When K2MgCrF6 [I4/mmm] is calculated with r2SCAN+U, the size of the Mg NMR quadrupolar coupling C<sub>Q</sub> is 4.90 MHz, the highest nuclear quadrupole resonance frequency of magnesium is 1.47 MHz, the Cr-site V<sub>zz</sub> is -6.38 ×10²¹ V/m², the chromium electric field gradient (EFG) asymmetry parameter is 0.00, the size of the Cr NMR quadrupolar coupling C<sub>Q</sub> is 23.1 MHz and the highest nuclear quadrupole resonance frequency of chromium is 11.6 MHz.

We ran r2SCAN on B<sub>4</sub>Rh<sub>4</sub>Y [P4<sub>2</sub>/n, #86] and found that its size of the B NMR quadrupolar coupling C<sub>Q</sub> is 1.23 MHz and its highest nuclear quadrupole resonance frequency of boron is 0.654 MHz.

When O<sub>6</sub>SbScSr<sub>2</sub> [P2<sub>1</sub>/c, #14] is calculated with r2SCAN, the size of the Sc NMR quadrupolar coupling C<sub>Q</sub> is 1.43 MHz, the highest nuclear quadrupole resonance frequency of scandium is 0.286 MHz, the Sb-site V<sub>zz</sub> is 0.48 ×10²¹ V/m², the antimony electric field gradient (EFG) asymmetry parameter is 0.44, the size of the Sb NMR quadrupolar coupling C<sub>Q</sub> is 6.28 MHz and the highest nuclear quadrupole resonance frequency of antimony is 1.82 MHz.

We ran r2SCAN+U on MgMnO<sub>12</sub>V<sub>4</sub> [P1, #1] and found that its size of the Mn NMR quadrupolar coupling C<sub>Q</sub> is 23.6 MHz and its highest nuclear quadrupole resonance frequency of manganese is 6.48 MHz.

We ran r2SCAN on CaNi2H6 [P6/mmm] and found that its size of the Ni NMR quadrupolar coupling C<sub>Q</sub> is 37.0 MHz, its highest nuclear quadrupole resonance frequency of nickel is 18.5 MHz, its H-site V<sub>zz</sub> is -0.56 ×10²¹ V/m², its hydrogen electric field gradient (EFG) asymmetry parameter is 0.61, its size of the H NMR quadrupolar coupling C<sub>Q</sub> is 0.039 MHz and its highest nuclear quadrupole resonance frequency of hydrogen is 0.035 MHz.

When AgAlBa<sub>2</sub>Zn<sub>2</sub> [Ibam, #72] is calculated with r2SCAN, the size of the Al NMR quadrupolar coupling C<sub>Q</sub> is 8.37 MHz and the highest nuclear quadrupole resonance frequency of aluminum is 2.44 MHz.

We ran r2SCAN on Al<sub>5</sub>CuZr<sub>2</sub> [Pbam, #55] and found that its size of the Cu NMR quadrupolar coupling C<sub>Q</sub> is 17.6 MHz and its highest nuclear quadrupole resonance frequency of copper is 8.81 MHz.

When NiS<sub>3</sub>SrZr [Cmcm, #63] is calculated with r2SCAN, the size of the Ni NMR quadrupolar coupling C<sub>Q</sub> is 6.07 MHz, the highest nuclear quadrupole resonance frequency of nickel is 3.42 MHz, the Zr-site V<sub>zz</sub> is -3.56 ×10²¹ V/m², the zirconium electric field gradient (EFG) asymmetry parameter is 0.60, the size of the Zr NMR quadrupolar coupling C<sub>Q</sub> is 15.2 MHz and the highest nuclear quadrupole resonance frequency of zirconium is 4.29 MHz.

When Cs2PtI2Br4 [I4/mmm] is calculated with r2SCAN+rVV10, the size of the I NMR quadrupolar coupling C<sub>Q</sub> is 1389 MHz, the highest nuclear quadrupole resonance frequency of iodine is 417 MHz, the Br-site V<sub>zz</sub> is 55.7 ×10²¹ V/m², the bromine electric field gradient (EFG) asymmetry parameter is 0.06, the size of the Br NMR quadrupolar coupling C<sub>Q</sub> is 416 MHz and the highest nuclear quadrupole resonance frequency of bromine is 208 MHz.

We ran r2SCAN on CoRu<sub>2</sub>V<sub>3</sub> [P4/mmm, #123] and found that its size of the Ru NMR quadrupolar coupling C<sub>Q</sub> is 8.38 MHz and its highest nuclear quadrupole resonance frequency of ruthenium is 2.51 MHz.

When ScZrAu2 [P4/mmm] is calculated with r2SCAN, the size of the Zr NMR quadrupolar coupling C<sub>Q</sub> is 5.35 MHz and the highest nuclear quadrupole resonance frequency of zirconium is 1.61 MHz.

When OSeZr [P2<sub>1</sub>3, #198] is calculated with r2SCAN, the size of the O NMR quadrupolar coupling C<sub>Q</sub> is 1.92 MHz, the highest nuclear quadrupole resonance frequency of oxygen is 0.576 MHz, the Se-site V<sub>zz</sub> is -4.81 ×10²¹ V/m² and the selenium electric field gradient (EFG) asymmetry parameter is 0.00.

When Ba<sub>2</sub>MgPt<sub>3</sub>Sn<sub>4</sub> [P-4m2, #115] is calculated with r2SCAN, the size of the Mg NMR quadrupolar coupling C<sub>Q</sub> is 2.62 MHz and the highest nuclear quadrupole resonance frequency of magnesium is 0.785 MHz.

We ran r2SCAN on BaSr3Zn4 [P4/mmm] and found that its size of the Zn NMR quadrupolar coupling C<sub>Q</sub> is 2.51 MHz and its highest nuclear quadrupole resonance frequency of zinc is 0.673 MHz.

When K<sub>3</sub>Sb<sub>3</sub>Se<sub>8</sub>U [R-3m, #166] is calculated with r2SCAN+rVV10, the size of the Sb NMR quadrupolar coupling C<sub>Q</sub> is 43.0 MHz and the highest nuclear quadrupole resonance frequency of antimony is 11.6 MHz.

We ran r2SCAN on Cu<sub>2</sub>Ni<sub>2</sub>P<sub>4</sub>Sr<sub>3</sub> [P-3m1, #164] and found that its size of the Cu NMR quadrupolar coupling C<sub>Q</sub> is 61.0 MHz and its highest nuclear quadrupole resonance frequency of copper is 30.5 MHz.

We ran r2SCAN on ordered Mg<sub>0.8</sub>Zn<sub>0.2</sub> [I4/m, #87] and found that its size of the Zn NMR quadrupolar coupling C<sub>Q</sub> is 0.325 MHz and its highest nuclear quadrupole resonance frequency of zinc is 0.097 MHz.

When CsKS3 [Cmc21] is calculated with r2SCAN+rVV10, the size of the K NMR quadrupolar coupling C<sub>Q</sub> is 0.800 MHz and the highest nuclear quadrupole resonance frequency of potassium is 0.406 MHz.

When ClCsO<sub>2</sub> [Cmcm, #63] is calculated with r2SCAN, the size of the Cl NMR quadrupolar coupling C<sub>Q</sub> is 96.1 MHz, the highest nuclear quadrupole resonance frequency of chlorine is 50.0 MHz, the O-site V<sub>zz</sub> is 24.6 ×10²¹ V/m², the oxygen electric field gradient (EFG) asymmetry parameter is 0.40, the size of the O NMR quadrupolar coupling C<sub>Q</sub> is 15.2 MHz and the highest nuclear quadrupole resonance frequency of oxygen is 4.44 MHz.

When CaPdSb<sub>2</sub> [Cmcm, #63] is calculated with r2SCAN+rVV10, the size of the Pd NMR quadrupolar coupling C<sub>Q</sub> is 64.7 MHz and the highest nuclear quadrupole resonance frequency of palladium is 19.2 MHz.

When ordered CaPt<sub>2</sub>Ga<sub>1.5</sub>Al<sub>0.5</sub> [P-4m2, #115] is calculated with r2SCAN, the size of the Al NMR quadrupolar coupling C<sub>Q</sub> is 4.34 MHz and the highest nuclear quadrupole resonance frequency of aluminum is 1.30 MHz.

We ran r2SCAN on CaNaO<sub>4</sub>Pa [Imma, #74] and found that its size of the Ca NMR quadrupolar coupling C<sub>Q</sub> is 2.87 MHz, its highest nuclear quadrupole resonance frequency of calcium is 0.552 MHz, its Pa-site V<sub>zz</sub> is -60.3 ×10²¹ V/m² and its protactinium electric field gradient (EFG) asymmetry parameter is 0.81.

When As<sub>2</sub>K<sub>2</sub>PtSe<sub>6</sub> [P-3, #147] is calculated with r2SCAN+rVV10, the size of the As NMR quadrupolar coupling C<sub>Q</sub> is 120 MHz, the highest nuclear quadrupole resonance frequency of arsenic is 60.1 MHz, the Se-site V<sub>zz</sub> is -38.5 ×10²¹ V/m² and the selenium electric field gradient (EFG) asymmetry parameter is 0.66.

When BaO<sub>6</sub>WZr [P-31c, #163] is calculated with r2SCAN, the size of the O NMR quadrupolar coupling C<sub>Q</sub> is 1.16 MHz and the highest nuclear quadrupole resonance frequency of oxygen is 0.331 MHz.

When SrCrRuP2 [I-4m2] is calculated with r2SCAN, the size of the Cr NMR quadrupolar coupling C<sub>Q</sub> is 12.2 MHz, the highest nuclear quadrupole resonance frequency of chromium is 6.09 MHz, the Ru-site V<sub>zz</sub> is 3.88 ×10²¹ V/m², the ruthenium electric field gradient (EFG) asymmetry parameter is 0.00, the size of the Ru NMR quadrupolar coupling C<sub>Q</sub> is 43.2 MHz and the highest nuclear quadrupole resonance frequency of ruthenium is 12.9 MHz.

We ran r2SCAN on Ca<sub>2</sub>Mn<sub>2</sub>NP<sub>2</sub> [C2/m, #12] and found that its size of the N NMR quadrupolar coupling C<sub>Q</sub> is 0.626 MHz and its highest nuclear quadrupole resonance frequency of nitrogen is 0.540 MHz.

We ran r2SCAN+U on ZnCoP2O7 [P21/c] and found that its size of the Co NMR quadrupolar coupling C<sub>Q</sub> is 88.6 MHz and its highest nuclear quadrupole resonance frequency of cobalt is 18.3 MHz.

When EuO<sub>6</sub>Ta<sub>2</sub> [P4/mmm, #123] is calculated with r2SCAN, the size of the Ta NMR quadrupolar coupling C<sub>Q</sub> is 106 MHz and the highest nuclear quadrupole resonance frequency of tantalum is 22.7 MHz.

When BaCa<sub>10</sub>Mg<sub>2</sub> [Fmmm, #69] is calculated with r2SCAN, the size of the Mg NMR quadrupolar coupling C<sub>Q</sub> is 2.83 MHz and the highest nuclear quadrupole resonance frequency of magnesium is 0.823 MHz.

We ran r2SCAN on BiGa<sub>3</sub> [P6<sub>3</sub>/mmc, #194] and found that its size of the Bi NMR quadrupolar coupling C<sub>Q</sub> is 62.5 MHz and its highest nuclear quadrupole resonance frequency of bismuth is 10.4 MHz.

We ran r2SCAN on 12H-Ba<sub>6</sub>Cr<sub>2</sub>Na<sub>2</sub>O<sub>17</sub>Ru<sub>2</sub> and found that its size of the Cr NMR quadrupolar coupling C<sub>Q</sub> is 34.9 MHz, its highest nuclear quadrupole resonance frequency of chromium is 17.5 MHz, its Ru-site V<sub>zz</sub> is -1.55 ×10²¹ V/m², its ruthenium electric field gradient (EFG) asymmetry parameter is 0.12, its size of the Ru NMR quadrupolar coupling C<sub>Q</sub> is 17.3 MHz and its highest nuclear quadrupole resonance frequency of ruthenium is 5.16 MHz.

We ran r2SCAN on As<sub>2</sub>CoNb<sub>6</sub> [P-62m, #189] and found that its size of the As NMR quadrupolar coupling C<sub>Q</sub> is 10.7 MHz and its highest nuclear quadrupole resonance frequency of arsenic is 5.34 MHz.